Calculated properties

With LDA, we obtain for the (110) surface of Pb2SeTe [P4mm] (12.7 Å film) an ionization potential of 4.83 eV.
With PBE+D3(BJ), we obtain for PtTiSe$_2$Te$_2$ [P3m1] a volume of 22.9 A^3/atom.
With LDA, we obtain for PbGe3STeSe2 [#6] (remark: doubtful: the gap is so narrow that the bands may be crossed or inverted) a computed band gap of 0.12 eV.
With r²SCAN, we obtain for Pt$_4$Pd$_2$Ge$_3$ [Amm2] a computed band gap of 0.00 eV.